Calculated properties

a shorted capacitor of polar (Pca21) HfO2 (001) between RhAl(110) electrodes (8 cation planes thick, CsCl-type RhAl strained to fit the film, abrupt single-domain model, polarization counted from cubic fluorite, polarized from bottom to top, with one O moved from the film's outermost layer into the electrode at the bottom interface, one per 79 Å², neutral cell) was studied in PBEsol on r2SCAN+rVV10 geometries (remark: the same calculation in r2SCAN+rVV10 missed its lab check; an electrode reconstructed), where its film-to-electrode O transfer energy ΔE equals 1.98 eV.

the gas-phase silylation Cu(dmap)2 + SiH2Cl2 → Cu(SiHCl2)(dmap) + Hdmap (Hdmap: 1-dimethylamino-2-propanol, dmap: 1-dimethylamino-2-propoxide) was studied in PBE0-D3(BJ)//ωB97X-D3(BJ) (remark: not checked against measurements), where its doublet-path TS enthalpy at 298 K, elementary step 2 of 2, from separated reactants equals 36.1 kJ/mol.

The V_Mg–Sc_Mg complex in rocksalt magnesium oxide (charge +2, spin 3/2, about C2v symmetry, nucleus: O with 6 Mg at 2.08 to 2.14 Å, 2.93 Å from the atom with the most spin, mean of 4 alike) was studied in r2SCAN on HSE06 geometries (remark: in a test radical the isotropic part was over 25% off the all-electron value), where its isotropic hyperfine interaction with the oxygen-17 nucleus equals -1.49 MHz and its ¹⁷O anisotropic HFCC A_aniso (A∥ = A_iso + 2A_aniso) equals -2.33 MHz.

Within optB88-vdW//rev-vdW-DF2, RhCl3* → RhCl2* + Cl* on Rh-precovered Al/Rh-terminated RhAl(110) (15.8 Rh/nm²) (1.01 nm² cell) (remark: the same calculation in rev-vdW-DF2 missed its lab check on clean surfaces' barriers; the surface itself rearranges; the clean surface's value is doubtful) is found to have a transition-state destabilization relative to the clean surface, both energies referenced to the gas (positive = less stable) of -0.53 eV.

Within harmonic transition-state theory on optB88-vdW//rev-vdW-DF2, SiCl2I(ads) → SiCl2(ads) + I(ads) on NiSi(010) (Ni/Si termination, b < a < c) (remark: the same calculation in rev-vdW-DF2 missed its lab check on barriers) is found to have a decadic logarithm of the forward rate coefficient in s⁻¹ at 200 °C of 11.6, a decadic logarithm of the forward rate coefficient in s⁻¹ at 300 °C of 11.8, a decadic logarithm of the forward rate coefficient in s⁻¹ at 400 °C of 12.0 and a log10(k_rev/s⁻¹) at 300 °C, per site at unit coverages of 5.5.

The Mn_i defect in cubic zinc telluride was studied in r2SCAN+rVV10, where its Bader charge on Mn for defect charge state q = +2 equals 1.02 e.

the SiH3SiH2SiH2–H bond-breaking step Si3H8* → SiH3SiH2SiH2* + H* on Si-terminated CoSi2(111) with 6.3 CH2CHCH2 nm⁻² preadsorbed (1.12 nm² cell) was studied in harmonic transition-state theory on optB88-vdW//rev-vdW-DF2 (remark: the same calculation in rev-vdW-DF2 missed its lab check on clean surfaces' barriers; the barrier may be too high, as the path starts above the reactants' lowest state; the surface itself rearranges; the layer rearranges into a higher form than its reference, and a lower one may exist; the search may have missed a lower arrangement of the layer; a lower path may have been missed; only an estimate, as no saddle converged), where its log10 of the reactive sticking coefficient at 300 °C, neglecting site blocking by the layer equals -11.7.

Within r2SCAN meta-GGA, interstitial O near the interface of monoclinic HfO2(001) on amorphous SiO2 (6.3 Å into the monoclinic HfO2 from interface 1, bonded to 3 Hf + 1 O at charge +2, bonded to 3 Hf at charge -2) (remark: one site in one model; the same calculation in HSE06 missed its lab check) is found to have an effective U for charge state +1 of -0.26 eV and an effective U for charge state 0 of 1.11 eV.

The V_Ge–As_Ge complex in germanium-I (net spin 1 μB at charge -2 and 0 μB at charge -3) was studied in HSE06 hybrid DFT (remark: less sure for a partly filled level), where its ε(-2/-3) − E_v equals 0.59 eV and its E_c − ε(-2/-3) equals 0.20 eV.

Within HSE06 hybrid DFT, In_P close to the Al2O3–InP(001) interface, InP In-terminated (1.1 Å into the InP from interface 2, the lower cation-terminated (001) face of InP against Al2O3, at a site bonded to 4 In) (remark: one site in one model; one charge is only metastable; includes a wider rearrangement of the stack; this method missed its lab check) is found to have a position of the vertical -1 → -2 level above the top of the valence band of InP of 1.77 eV, a reorganization energy in the final charge state, q = -1 → -2 of 0.23 eV, a position of the vertical -2 → -1 level above the top of the valence band of InP of 1.28 eV, a reorganization energy in the final charge state, q = -2 → -1 of 0.27 eV and a configuration coordinate displacement ΔQ for the -1/-2 transition of 3.3 amu^½ Å.

The Rh_i defect in 4H-silicon carbide (4H polytype, charge +1, spin 1, about C3v symmetry, nucleus: C with 4 Si at 1.85 to 2.04 Å and 1 Rh at 2.19 Å, 2.19 Å from the atom with the most spin, mean of 3 alike) was studied in HSE06 hybrid DFT (remark: the ground state is unsure), where its isotropic ¹³C hyperfine coupling constant equals 15.5 MHz, its b(¹³C) (where A∥ = a + 2b) equals 2.88 MHz, its Voronoi atomic spin population ρ equals 0.043 electrons, its net s-electron spin within the atom's projector augmented-wave sphere equals 0.005 electrons and its N_p↑ − N_p↓ in the atom's PAW sphere equals 0.017 electrons.

an added oxygen atom in amorphous Cu50Zr50 (in one cell, at the highest saddle of the easiest endless path, with nearby atoms Zr 2.11, Zr 2.13, Cu 2.17, Zr 2.28, Zr 2.38 Å away, without zero-point energy) was studied in r2SCAN meta-GGA (remark: not checked against measurements; for H in metallic glasses such barriers are mostly above the measured ones; a learned potential made the glass), where its activation energy of permeability (per atom, from triplet-state O2 gas) equals -4.13 eV and its E_a for diffusion equals 1.75 eV.

An O atom (bonded to 3 Ga and 1 Zn at 1.89 to 2.07 Å) in a-Ga-Zn-O (cation ratio Ga:Zn = 5:1) (defect-free, quenched sample 3) was studied in LAK on r2SCAN geometries (remark: such values missed their lab check; a learned potential made the glass; the sign means little, as η is near 1), where its oxygen-17 quadrupolar coupling C_Q equals -2.37 MHz.

The V_Y–Ge_Y complex in bixbyite yttrium oxide (charge -2, on the Y site with 6 O at 2.28 Å and the Y site with 6 O at 2.25 to 2.33 Å, atom: O with 1 Ge at 1.80 Å and 2 Y at 2.28 to 2.36 Å, 1.8 Å from the defect) was studied in r2SCAN ΔSCF (remark: such values missed their lab check), where its change in oxygen 1s binding energy from its perfect-crystal value equals 0.24 eV, its initial-state term of ΔE_B(O 1s) (defective minus perfect crystal) equals 0.20 eV and its core-hole screening component of the oxygen 1s XPS chemical shift vs. the defect-free crystal equals 0.04 eV.

the zinc-blende phase of AlN in which zinc substitutes for 4.17% of the cations and oxygen for 4.17% of the anions (stress-free, one quasi-random Al46Zn2N46O2 cell) was studied in r2SCAN meta-GGA (remark: not checked against measurements), where its energy relative to the wurtzite phase equals 44.1 meV per formula unit.

C trapped at a vacancy of Mo in MoN (Pnma) (C next to 1 N, host N displaced off the lattice sites, including the vacancy's formation, C taken from CH4 with release of H2, removed Mo referred to the pure element) was studied in PBEsol on rescaled r2SCAN geometries (remark: not checked against measurements; the defect's cell may have distorted, which slightly raises its energy), where its energy of solution ΔE_sol (ZPE not included) equals 5.35 eV and its heat of solution with the ZPE correction calculated in r2SCAN equals 4.83 eV.

Cleavage through a sheet of Ta on Ru sites in the (0001) plane of Ru (P63/mmc) (5.26 Ta per nm² or 1 per 3 primitive cells of the plane, neutral cell, cut between atomic planes 2.13 Å apart) was studied in r2SCAN meta-GGA, where its energy per unit area to pull the two half-crystals rigidly apart by 0.25 Å equals 0.449 J/m^2, its energy per unit area to pull the two half-crystals rigidly apart by 0.45 Å equals 1.140 J/m^2, its energy per unit area to pull the two half-crystals rigidly apart by 0.56 Å equals 1.556 J/m^2, its energy per unit area to pull the two half-crystals rigidly apart by 0.65 Å equals 1.897 J/m^2, its energy per unit area to pull the two half-crystals rigidly apart by 0.9 Å equals 2.792 J/m^2 and its energy per unit area to pull the two half-crystals rigidly apart by 1.4 Å equals 4.153 J/m^2.

gaseous Zr(OEt)2 (name: diethoxozirconium) was studied in binary-encounter-Bethe (BEB) theory on G0W0 levels//ωB97X-D3(BJ) (remark: not checked against measurements; a ground state's spin is unsure; spin-contaminated), where its total electron ionization cross section at 8 eV equals 1.26 Å², its total electron ionization cross section at 10 eV equals 2.28 Å², its total electron ionization cross section at 12 eV equals 3.43 Å², its total electron ionization cross section at 15 eV equals 5.62 Å², its total electron ionization cross section at 20 eV equals 9.98 Å² and its total electron ionization cross section at 30 eV equals 16.0 Å².

Within r2SCAN+rVV10, the band of the O-H stretch of hydrogen-bonded OH bonded to two Al and Hf (the higher in wavenumber of 2 such; one mode per cell) at the reacting site after the step O-H* + Hf(OMe)4 → O-Hf(OMe)3* + MeOH on hydroxylated α-Al2O3(0001) slab bearing 15.3 bridging OH per square nanometer of surface (1.4 nm² cell) (remark: such values missed their lab check in r2SCAN+rVV10; the product may have lower forms; rough for a hydrogen-bonded group) is found to have an anharmonic wavenumber estimated from a Morse potential of 3523 cm-1.

the reaction Ni(Me-amd)2* → Ni(Me-amd)* + Me-amd* on Al/Ni-terminated NiAl(110) precovered with 7.3 CH3 per nm² (1.64 nm² cell, Me-amd: N,N'-dimethylacetamidinate) was studied in harmonic transition-state theory on RPBE//rev-vdW-DF2 (remark: any barrier to entering the layer is left out; may be too fast, as any rise to the separated fragments isn't counted), where its log10 of the reactive sticking coefficient at 300 °C, neglecting site blocking by the layer equals -34.3.

Within rev-vdW-DF2, the band of the O-H stretch of hydrogen-bonded OH2 bonded to Y (one mode per cell) at the reacting site before the step Y-O-H* + HfCl4 → Y-O-HfCl3* + HCl (earlier: YCp3 binds at O-H and loses Cp as CpH, then H2O replaces the grafted group's Cp with OH, releasing CpH (twice)) on hydroxylated α-cristobalite SiO2(101) (single silanols, 4.9 OH/nm²) (1.6 nm² cell) (remark: not checked against measurements; one OH had gained or lost an atom beforehand, which the equation doesn't show) is found to have an infrared band strength per cell for out-of-plane polarisation of 140 km/mol.

CH3C(CH3)N* → CH3CCH3* + N* on the Al-terminated Ni2Al3(10-11) surface was studied in rev-vdW-DF2, where its length of the breaking C-N bond in the transition state equals 2.47 angstrom, its TS imaginary mode frequency with a frozen slab (absolute value) equals 98 cm-1, its Q_ads^TS (Bader, net) equals -2.78 e and its zero-point vibrational energy correction to the forward reaction barrier equals -0.09 eV.

Within HSE06 on r2SCAN geometries, an O atom (bonded to 2 Ga and 1 Zn; 3.57 Å from the defect) at an O vacancy (charge 0; the missing O was bonded to 1 Ga and 2 Zn; nearest metals Zn at 1.4 Å, Ga at 1.7 Å, Zn at 1.9 Å, Ga at 3.1 Å and Ga at 3.4 Å) in amorphous Ga-Zn oxide (Ga:Zn = 1:1) (remark: such values missed their lab check; a learned potential made the glass) is found to have an oxygen-17 quadrupolar coupling C_Q of 4.45 MHz.

Ia-3 In2O3 containing 1.9×10²¹ Se atoms/cm³ in place of 4.17% of the O atoms (periodic array of neutral dopants, at the undoped r2SCAN lattice, no spin-orbit coupling) was studied in HSE06 on r2SCAN geometries (remark: not checked against measurements), where its CB group velocity divided by that of the pristine host, corrected for supercell folding and taken at the level one electron per impurity atom would reach equals 0.99, its fraction of spectral weight remaining in the unfolded conduction band at the one-electron-per-dopant filling level equals 93 %, its Se-projected weight of the conduction band at the E_F expected for one electron per dopant equals 3.3 % and its CB weight on replaced host atom (undoped, at E_F for n = N_dopant) equals 2.0 %.

Within DD-PBE0 on HSE06 geometries, the V_Ga–S_N complex in alpha-gallium nitride (charge -1, spin 1/2, about C1 symmetry, nucleus: Ga with 4 N at 1.93 to 1.96 Å, 1.93 Å from the atom with the most spin) (remark: the isotropic part lacks core polarization) is found to have a Fermi contact term for ⁶⁹Ga of -97.0 MHz and an anisotropic part (A∥ − a_iso)/2 of the ⁶⁹Ga hyperfine interaction of 0.97 MHz.

He bound to the Al vacancy in Mo3Al (Pm-3n, no. 223) (He next to 12 Mo, including the vacancy's formation, He taken from He gas, removed Al referred to the pure element) was studied in r2SCAN meta-GGA (remark: not checked against measurements), where its energy of solution ΔE_sol (ZPE not included) equals 6.20 eV and its dissolution energy including zero-point vibrational energy equals 6.26 eV.

Within HSE06 on r2SCAN geometries, wurtzite CdS (P6₃mc) with an Br-for-S substitution of 6.25%, 1.2×10²¹ per cm³ (periodic array of neutral dopants, at the undoped r2SCAN+rVV10 lattice, no spin-orbit coupling) (remark: this method missed its lab check) is found to have a computed shift in bandgap energy from the undoped to the doped crystal (host-like band edges) of -0.176 eV.

A Ga atom (neighbours O at 1.88, 1.92, 1.92 and 1.96 Å; H at 1.69 Å; nearest metal Zn at 2.80 Å; 1.69 Å from the defect) at interstitial H (charge -1; as H on metal; nearest metals Ga at 1.7 Å, Ga at 1.8 Å, Zn at 2.7 Å, Zn at 3.0 Å and Ga at 3.1 Å) in a-Ga-Zn-O (cation ratio Ga:Zn = 2:1) was studied in LAK ΔSCF on r2SCAN geometries (remark: not checked against measurements; a learned potential made the glass; usually not the lowest form at this charge; without the cell's charged background, about 0.2 eV higher per unit of positive charge), where its Ga 2p core-level shift (CLS) from the mean Ga binding energy in the pristine film equals -0.52 eV.

Substitutional Au on the Nb site at the 1/2⟨111⟩ edge dislocation in niobium (Im-3m, no. 229) (Burgers vector 1/2⟨111⟩, line along ⟨112⟩, glide plane (110), one defect per 8.0 Å of line) was studied in GGA-PBEsol, where its nearest-neighbor distance of Au in the bulk equals 2.87 angstrom and its net charge on the gold atom from Löwdin population analysis, in the bulk equals 0.64 e.

Within r2SCAN meta-GGA, an In atom (with a share of the trapped electrons; neighbours O at 2.07, 2.22 and 2.28 Å; nearest metal Zn at 3.05 Å; 2.08 Å from the defect) at an O vacancy holding one H (charge -1; as H on metal; the missing O was bonded to 3 In and 1 Zn; nearest metals In at 2.1 Å, In at 2.1 Å, In at 2.4 Å, Zn at 2.4 Å and Zn at 3.0 Å) in a-InGaZnO4 (remark: not checked against measurements; a learned potential made the glass; it may ionize in a larger cell; metals trap two of the electrons, and in HSE06 such forms are almost never as stable as charge +1; without the cell's charged background, about 0.2 eV higher per unit of positive charge; with the core hole its sign may differ) is found to have an initial-state In 1s binding energy relative to the average for indium in the defect-free film of -0.38 eV and an In 1s binding energy shift in the initial-state approximation, relative to the same atom without the defect of -0.30 eV.

Within a mean-field microkinetic model on optB88-vdW//rev-vdW-DF2 (worse than guessing on published processes), two-step thermal ALD of TiSi2 (Ti(C6H6)2 → SiH2Cl2) on the Si-terminated (021) face of C49-TiSi2 (axis convention a < c < b) (doses: 10 Pa for 2 s then 100 Pa for 10 s, with 5 s purges) (remark: this model missed its lab check; growth from the precursor alone may be false; the model has no sink for the precursor's carbon, so any that stays limits growth; some by-products' volatility is assumed; no growth of TiSi2, with solid C favoured; that may be false, as this functional puts deposition too far uphill) is found to have a net GPC (Si, 400 °C) of 0.071 atoms/nm² and a net GPC (Ti, 400 °C) of 0.035 atoms/nm².

Within HISS, a Si dangling bond (backed by three Si, a centre of the Pb family) with added F near the interface of SiO2/Si(001) (model 2) (1.1 Å into the Si from interface 1) (remark: one site in one model; shallow levels aren't counted; a lower structure may be missing) is found to have a charge state of lowest formation energy over the whole Si band gap of 0.00 e.